First-principles data

Task: estimate the DFT-PBEsol result for the (11-20) surface of HfPd4Al3 (R-3m) (11.0 Å film).
Answer: D(E) averaged from about 0.2 eV below to about 0.2 eV above E_F 0.475 states/eV per atom